{"formula": "α-cristobalite SiO2(101) at a hydroxyl coverage of 4.9 nm⁻² (one OH per silanol Si)", "case": "reaction O-SnMe3* + H2O → O-SnMe2(OH)* + CH4 (co-reactant's ligand exchange; following O-H* + SnMe4 → O-SnMe3* + CH4; the grafted Sn is bonded to one O of the surface), simulation box cross-sectional area: 1.63 nm2", "xc": "r²SCAN+rVV10", "remark": "charges from the smooth valence density", "q_Bader(reacting Sn) at the TS [e]": 1.92, "q_Bader(reacting C) at the TS [e]": -0.41, "q_Bader(reacting O) at the TS [e]": -1.33, "q_Bader(reacting H) at the TS [e]": 0.50}